Simulation summary

Crystal	Case	Functional	net spin moment inside the atomic spheres of the SiHCl at 191.17 fs [μB]
Si(100)-(2×1), with one H on each dimer atom, then modified (added HCl: 2.5 per nm²)	recoil ejection of SiHCl from the surface, kick along the outward normal to the group SiHCl as a whole, which has 2 Si-Si bonds to the surface and whose Si lies 3.12 Å below the highest atom, 1.18 nm² cell at 0 K, one trajectory after a recoil of 7.115 eV	r2SCAN molecular dynamics	0.00